Computed values

With PBEsol, we obtain for the band of the O-H stretch of OH bonded to Hf (one mode per cell) at the reacting site after the step O-HfCl3* + H2O → O-HfCl2(OH)* + HCl (earlier: HfCl4 binds at O-H and loses Cl as HCl) on hydroxylated α-cristobalite SiO2(101) (single silanols, 4.9 OH/nm²) (1.6 nm² cell) (remark: not checked against measurements; the product may have lower forms; rough, from few k-points) an infrared intensity (per cell, summed over both in-plane directions) of 72 km/mol.